Simulation summary

Within r²SCAN, Ni5InSb [P4/mmm] is found to have a bare intraband plasma frequency ħω_p of 3.08 eV, a minimum Drude plasma frequency over polarization directions of 2.70 eV, a lowest plasmon energy ħω_pl of 15.72 eV, a quasi-static Q_LSPR (−ε1/ε2) at 633 nm of 0.70, a solar absorptance of an opaque sample of 33 % and a visible light transmittance of a 10 nm film of 30 %.

Prussian blue analogue CsMnCr(CN)6 was studied in r²SCAN, where its average Bader volume per Cs atom equals 42.5 Å³, its average Bader volume per Mn atom equals 9.8 Å³, its average Bader volume per Cr atom equals 8.2 Å³, its average Bader volume per C atom equals 12.6 Å³ and its average Bader volume per N atom equals 21.4 Å³.